{"formula": "Li2Ga2Se3Te", "sg": "C2", "case": "-2% biaxial strain in the (010) plane", "xc": "PET-OMat-S (machine-learned potential)", "strain energy [meV atom⁻¹]": 3.387, "mean biaxial stress (tension positive) [GPa]": -1.088}
{"formula": "orthorhombic Co5AlTa2", "sg": "C222, #21", "case": "+2.4% [100] uniaxial strain, lateral dimensions fixed", "xc": "MACE-MPA-0 (machine-learned potential)", "strain energy [meV atom⁻¹]": 6.785, "axial stress under uniaxial loading (tensile positive) [GPa]": 6.950}
{"formula": "CsRb3TeHI", "sg": "Imm2", "case": "+3% shear strain between [100] and [010]", "xc": "PBEsol", "strain energy [meV atom⁻¹]": 0.707, "shearing stress (τ) [GPa]": 0.184}
{"formula": "CdI2-type SiS2", "sg": "P-3m1", "case": "-1% uniaxial strain along [11-20]", "xc": "optB88-vdW", "strain energy [meV atom⁻¹]": 1.144, "axial stress under uniaxial loading (tensile positive) [GPa]": -1.908}